Calculated properties

amorphous InGaZnO4 generated with a cooling rate of 270 K/ps, In atom (bonded to 5 O; 2.70 Å from the defect) at interstitial H (charge +1; as a hydroxyl; nearest metals Zn at 2.6 Å, Ga at 2.7 Å, In at 2.7 Å, Zn at 2.7 Å and Zn at 2.8 Å) | r²SCAN (remark: not checked against measurements; a learned potential made the glass; without the cell's charged background, about 0.2 eV higher per unit of positive charge; with the core hole its sign may differ) | initial-state In 1s binding-energy shift (relative to its element's mean in the defect-free film) 0.18 eV | initial-state In 1s binding-energy shift (relative to the same atom without the defect) 0.24 eV